Simulation summary

rutile germanium dioxide [No. 136], Rh_Ge, charge +1, spin 1, about D2h symmetry, nucleus: Ge with 6 O at 1.85 to 1.90 Å, 3.47 Å from the atom with the most spin, mean of 4 alike; HSE (remark: the isotropic part lacks core polarization); smallest-magnitude principal value of the ⁷³Ge hyperfine tensor: 1.00 MHz; germanium-73 hyperfine tensor eigenvalue with the middle absolute value: 1.21 MHz; largest-magnitude principal value of the ⁷³Ge hyperfine tensor: 1.25 MHz
diamond-cubic germanium [No. 227], Si_Ge–S_Ge center, at the measured lattice, charge +1, spin 1/2, about Cs symmetry, nucleus: Ge with 4 Ge at 2.44 to 2.45 Å, 6.09 Å from the atom with the most spin; HSE (remark: the isotropic part lacks core polarization); smallest-magnitude principal value of the ⁷³Ge hyperfine tensor: -10.4 MHz; germanium-73 hyperfine tensor eigenvalue with the middle absolute value: -10.5 MHz; largest-magnitude principal value of the ⁷³Ge hyperfine tensor: -14.1 MHz
zinc-blende Si0.5Ge0.5 [No. 216], Ag_Si, an ordered alloy, charge 0, spin 1/2, about Cs symmetry, nucleus: Ge with 3 Si at 2.36 to 2.38 Å and 1 Ag at 2.47 Å, 4.09 Å from the atom with the most spin; HSE (remark: not the lowest state that a search found; not HSE06's ground state; may be spin-contaminated; sensitive to the k-mesh; rough, as it's sensitive to the k-mesh; the isotropic part lacks core polarization); smallest-magnitude principal value of the ⁷³Ge hyperfine tensor: -28.0 MHz; germanium-73 hyperfine tensor eigenvalue with the middle absolute value: -29.1 MHz; largest-magnitude principal value of the ⁷³Ge hyperfine tensor: -52.9 MHz
wurtzite AlN [P63mc], Ca on Al's site next to Ge on Al's site, charge -1, spin 1/2, about C1 symmetry, nucleus: Ge with 4 N at 1.88 to 2.01 Å, part of the defect and with the most spin; HSE (remark: this charge is never the stable one; the isotropic part lacks core polarization); smallest-magnitude principal value of the ⁷³Ge hyperfine tensor: -469 MHz; germanium-73 hyperfine tensor eigenvalue with the middle absolute value: -469 MHz; largest-magnitude principal value of the ⁷³Ge hyperfine tensor: -500 MHz
alpha-Al2O3 [R-3c], Ge on Al's site next to Si on Al's site, charge -1, spin 1/2, about C3 symmetry, nucleus: Ge with 3 O at 2.04 Å, part of the defect and with the most spin; HSE (remark: this charge is never the stable one; the isotropic part lacks core polarization); smallest-magnitude principal value of the ⁷³Ge hyperfine tensor: -48.4 MHz; germanium-73 hyperfine tensor eigenvalue with the middle absolute value: 84.9 MHz; largest-magnitude principal value of the ⁷³Ge hyperfine tensor: 84.9 MHz